compound	space group	theory	bulk modulus [GPa]	lab value
ZrTaNbN3	Cm	MACE-MPA-0 (machine-learned potential)	310	-
CaCdF4	Pmmn	DFT-PBE	86	-
YGaSc3InN6	Cm, #8	PET-OMAD-S (machine-learned potential)	177	-
YCo3NiB	P6/mmm	SevenNet-l3i5 (machine-learned potential)	170	-
Ga5AlSbP5	Cm	PET-MAD-S 1.6 (machine-learned potential)	72	-
Fe2CoNi	Pmma, #51	MACE-MPA-0 (machine-learned potential)	149	-
cubic antiperovskite Ca3NP	-	r2SCAN+rVV10	67	-
TiNbC2	P4/mmm	DFT-r2SCAN	290	-
Ta2NbV3N6	P-6	PET-OMat-S (machine-learned potential)	297	-
TaVWN3	P-6, #174	optB88-vdW	290	-
TiGeO4	Cmmm, #65	DFT-PBEsol	227	-
ScTaB4	Pmmm, #47	DFT-PBEsol	263	-
ferroelectric LiNbO3	R3c	PET-OMat-S (machine-learned potential)	106	bulk modulus = 115.4 GPa (single crystal, 298 K, constant E, Reuss value from measured single-crystal elastic constants)
Mg3ZnCd2S3Se3	Cm, #8	PET-MAD-S 1.6 (machine-learned potential)	55	-
bcc Fe	Im-3m	DFT-r2SCAN	170	bulk modulus = 169.8 GPa (293 K, soft iron)
ordered Si0.5Sn0.375Ge0.125	Pm, #6	DFT-PBEsol	59	-
ordered Ta0.25Nb0.75N	P-6m2, #187	SevenNet-0 (machine-learned potential)	309	-
ordered Si1.5Ge1.5N4	R-3m, #166	SevenNet-0 (machine-learned potential)	281	-
cadmium tin diphosphide (CdSnP2)	R3m, #160	MACE-MPA-0 (machine-learned potential)	53	-
SnSi5C6	P3m1	PET-MAD-S 1.6 (machine-learned potential)	197	-
CdMg3Zn2Se6	P3m1, #156	SevenNet-0 (machine-learned potential)	47	-
Li3NbTeS3	R3m, #160	PET-OMAD-S (machine-learned potential)	10	-
ordered GaTe0.5S0.5	P-6m2, #187	PET-OMat-S+D3(BJ) (machine-learned potential)	27	-
Ga4P2SbAs	I-4	DFT (LDA)	75	-